We ran r²SCAN on LaAg₂Sn₂ (P2₁/m, #11) and found that its N(EF) is 0.41 per eV per atom.

When Rb₂Pu₂O₇ (P2₁/c, #14) is calculated with r²SCAN+U, the oxygen 2p occupation number per atom is 4.5 and the band center ε_2p − E_VBM of occupied O states is -2.68 eV.

We ran r²SCAN+rVV10 on Y₄AlTe₃ (Cmmm, #65) and found that its atomic volume is 28.8 Å³/atom.

We ran r²SCAN+rVV10 on C₂H₂N₆ (P2₁/c, #14) and found that its elastic stiffness C44 is 43.7 GPa, its elastic stiffness C55 is 15.8 GPa, its elastic stiffness C66 is 12.2 GPa, its elastic stiffness C15 is -1.0 GPa, its elastic stiffness C25 is -15.3 GPa and its elastic stiffness C35 is -15.3 GPa.